Calculated properties

Q: What does DFT (PBEsol) give for YScAu2Si2 in P3m1 (on the lattice of YScAu2Ge2) (remark: doubtful: the average over energy may be far from the value at the Fermi level itself, and can even change the other way)?
A: The density of states within about 0.2 eV of the Fermi level is 0.302 states/eV per atom.

Q: What does optPBE-vdW give for Lu2ZnGe2 in Immm (at the lattice parameters of Lu2ZnSi2)?
A: The density of states within about 0.2 eV of the Fermi level is 0.617 states/eV per atom.